DFT (r2SCAN) run on CdC7H2O6·3H2O [P1, No. 1] finished: VB1–VB2 splitting = 0.14 eV